Calculated properties

compound & symmetry & case & theory & remark & result \\
\hline
Bi$_2$LuYO$_8$ & P-1 & 2/2 superlattice & SevenNet-l3i5 (machine-learned potential) & - & volume 13.3 Å³ per atom \\
Sn$_2$In$_2$Ir & Aea2 & 1/1 superlattice & HSE06 & - & calculated band gap 0.00 eV \\
NbMo2Al & P4/mmm & - & mBEEF & - & density of states within about 0.4 eV of the Fermi level 0.891 states/eV per atom \\
GaSe & - & sheet, two layers, turned 180°, Se over Se & rev-vdW-DF2 & - & ionization potential 5.80 eV \\
HfRb$_2$F$_4$Br$_2$ & C2/m & - & WC & doubtful & hole mass (harmonic mean over directions) 5.715 m_e \\
Ga$_2$ZnCuZr$_2$Hf$_2$ & R3m & 4/4 superlattice & r²SCAN & - & volume 17.9 Å³ per atom \\
chalcopyrite CuBSe2 & I-42d & - & r²SCAN & - & volume 16.9 Å³ per atom \\
GeSb$_2$Se$_4$ & - & two-dimensional crystal & rev-vdW-DF2 & doubtful & electron affinity 5.75 eV \\
Ni2AsSe2 & - & sheet, two layers, turned 180°, Se over As & r²SCAN+D3(BJ) & - & density of states within about 0.2 eV of the Fermi level 0.469 states/eV per atom; binding energy of the two layers 0.552 J/m² \\
GaYSiGe & P4/mmm & 1/1 superlattice & r²SCAN & - & energy of formation -0.36 eV per atom \\
TaPd2Ni & I4/mmm & - & r²SCAN & - & reflectance at 589 nm 56.69 %; refractive index at 589 nm 4.961; extinction coefficient at 589 nm 3.208; refractive index at 193 nm 1.285; extinction coefficient at 193 nm 2.385 \\
AgYGe & P6$_3$/mmc & - & PET-MAD-S 1.6 (machine-learned potential) & - & energy of formation -0.67 eV per atom \\